Computed values

Si2CN4 (space group #41), Cr_C center; r2SCAN meta-GGA; distance from the Cr atom to its nearest neighbour, N (charge +2): 1.60 Å; displacement of the Cr atom from the lattice site (charge +2): 1.15 Å; distance from the Cr atom to its nearest neighbour, N (charge +1): 1.62 Å; displacement of the Cr atom from the lattice site (charge +1): 1.05 Å; distance from the Cr atom to its nearest neighbour, N (charge 0): 1.66 Å; displacement of the Cr atom from the lattice site (charge 0): 0.95 Å